First-principles data

BaCu$_{2}$Ga$_{3}$ (space group P6/mmm) was studied in r2SCAN, where its mean net atomic charge of Ba from Bader analysis equals 1.14 e, its mean net atomic charge of Cu from Bader analysis equals -0.26 e and its mean net atomic charge of Ga from Bader analysis equals -0.21 e.
Within r²SCAN+rVV10, TiNbTe$_{4}$ (space group P2/m) is found to have a mean net atomic charge of Ti from Bader analysis of 1.45 e, a mean net atomic charge of Nb from Bader analysis of 1.27 e and a mean net atomic charge of Te from Bader analysis of -0.68 e.
Within r2SCAN, ScZr$_{3}$Al$_{8}$ (space group R3m) is found to have a K$_{0}$ of 115 GPa.
Within r2SCAN, Sc$_{3}$ZnAl$_{3}$Ge$_{2}$ (space group P$\bar{6}$2m) (remark: metallic, and in good metals electrons carry most of the heat) is found to have an electronic thermal conductivity LσT at room temperature (Wiedemann–Franz) of 17 W m-1 K-1, a ratio of bulk modulus to shear modulus of 1.56, a longitudinal sound velocity of 6.31 km/s, a transverse elastic wave velocity v$_{t}$ of 3.71 km/s, a Debye sound velocity v$_{D}$ of 4.11 km/s, a Debye temperature θ$_{D}$ of 471 K and a κ$_{min}$ of 1.1 W m-1 K-1.